Compound  Space group  System  Functional  Remark  Result
In<sub>2</sub>GaTe<sub>3</sub>  P-3m1  -  r²SCAN  -  lattice parameter a 4.323 Å; c 10.63 Å
MgAg<sub>4</sub>Al<sub>2</sub>  R-3m  In<sub>Mg</sub>, 1 out of 4  r²SCAN  -  energy of substitution 0.85 eV
Sr<sub>6</sub>Pt<sub>2</sub>Pd(10-11) surface  P-31m  14.1 Å thick film  LDA  -  electron work function 1.72 eV
V<sub>2</sub>Mn<sub>3</sub>Al(1 1 0) surface  P4/mmm  8.1 Å thick film  r²SCAN  doubtful  net spin moment 0.85 μB/atom
Mn2Pd6Ag  C2/m  (100) surface, 12.3 Å film  r²SCAN  not the ground state  net spin moment 1.09 μB/atom
Ra2TlTaO6  Fm-3m  (110) surface, 6.0 Å film  r²SCAN  -  calculated band gap 0.71 eV
Cd<sub>3</sub>Zn<sub>4</sub>S<sub>7</sub>  Cm  neutral v<sub>Cd</sub> (site 1 of 3), relative to the pure elements, supercell of 28 atoms  r²SCAN  -  defect formation energy 4.33 eV
SrPt<sub>2</sub>B  P3<sub>2</sub>12  -  r²SCAN+SOC  -  density of electronic states g(E) within roughly 0.4 eV on either side of the Fermi level 0.354 states/eV per atom
La<sub>2</sub>Bi<sub>2</sub>O<sub>4</sub>IBr<sub>3</sub>  I4mm  -  evGW0@r²SCAN  -  median photon energy of the optical transitions 7.929 eV
Ca<sub>2</sub>MgIn<sub>6</sub>  P-3m1  -  r²SCAN  doubtful  density of electronic states g(E) within roughly 0.2 eV on either side of the Fermi level 0.365 states/eV per atom
Ta<sub>5</sub>Pt<sub>3</sub>  Cmmm  -  MACE-MPA-0 (machine-learned potential)  -  bulk modulus B 228 GPa
MgCuInTe<sub>3</sub>  Cm  Cd<sub>In</sub>, 1 out of 6  PBEsol  -  energy of substitution 0.20 eV